Simulation summary

Q: What does LDA give for a neutral vacancy on the Y sublattice (site 1 of 2) in tetragonal LaY₄Al₅ (P4/mmm) (40-atom cell)?
A: The DOS near E_F (about ±0.4 eV) is 0.599 states/eV per atom.